Within r2SCAN+rVV10, the reaction La-O + CH3OH → La-OCH3 + H-O of one molecule with one La-O bond in amorphous-phase La<sub>2</sub>Si<sub>2</sub>O<sub>7</sub> (at one 2.16 Å bond picked for a low transition state and for a low product, with the attacked La bonded to 6 O, and the leaving O to 3 La at angles of 127° and 138° to the bond, with the molecule beside it, before it reacts) (remark: a learned potential made the glass; other bonds change too; the starting state may be no true minimum) is found to have a La–O distance (attacked atom to leaving atom) of 2.19 Å, a d(La–O) between the attacked atom and the O from the molecule of 2.63 Å, an internuclear distance r from the transferred H to the O of the attacking molecule of 1.01 Å and a r(leaving O···transferred H) of 2.95 Å.